Calculated properties

With RPBE, we obtain for Ni substituting for Al at the Σ9 (221)[1-10] symmetric tilt grain boundary in CsCl-type NiAl (antisite areal density 1/0.74 nm⁻²) (remark: not checked against measurements) a segregation energy from a substitutional site in bulk NiAl (negative if bound) (most stable site) of -0.25 eV.